fluorinated m-HfO2(-111), F areal density 18.3 × 10¹⁴ cm⁻², top Hf atom (originally bonded to 6 F; already out on the surface, 6.3 Å from its lattice site) carrying 1 Cl (the surface has 1 F fewer), in a rebuilt form of the surface, 1.31 nm² cell by r²SCAN+rVV10 (remark: the surface has many rebuilt forms, and lower ones may exist; the surface is metastable, as it has a lower form) -> atomic charge of Hf from Bader analysis 2.77 e, displacement of the Hf atom away from the surface 0.00 Å, minimum Hf-surface bond length 2.18 Å, residual coordination number of the Hf atom to the surface 3